Calculated properties

According to r2SCAN with semicore states, an In atom (bonded to 6 O at 2.02 to 2.62 Å) in amorphous indium-zinc oxide (5:1 In:Zn) (sample 3, generated by quenching, no defect introduced) (remark: such values missed their lab check, which had only other elements; a learned potential made the glass) has a ¹¹⁵In nuclear quadrupole coupling constant (C_Q) of -355 MHz. According to r2SCAN with semicore states, an In atom (bonded to 5 O at 2.07 to 2.20 Å) in amorphous In-Ga oxide (In:Ga = 2:1) (defect-free, quenched sample 6) (remark: such values missed their lab check, which had only other elements; a learned potential made the glass) has a ¹¹⁵In nuclear quadrupole coupling constant (C_Q) of 251 MHz.